Within AM05, fluorite ZrO2 (remark: doubtful: it includes the strain energy of another functional's geometry) is found to have a relative total energy (P21/c phase taken as zero) of 56.18 meV per atom.